First-principles data

| Compound | Space group | Functional | Remark | Result |
|---|---|---|---|---|
| Ag2Hg2TiS4 | I-42m | TM | - | calculated band gap 0.0 eV |
| AgCu7 | Fm-3m | optB86b-vdW | doubtful: it includes the strain energy of another functional's geometry | E_form 0.1 eV atom⁻¹ |